Computed values

Compound & Functional & Remark & Adatom adsorption energy, E$_{ads}$ = E(slab+atom) − E(slab) − E(atom) [eV] \\
\hline
single W adatom on Cu(111) with Ta in a quarter of its top layer & RPBE & the same calculation in r2SCAN+rVV10 missed its lab check on metal adatoms; the adatom is metastable, as it's lower once it enters or rearranges the surface; the adatom is partly embedded, or the surface buckles under it; the added element's arrangement is assumed & -4.644 \\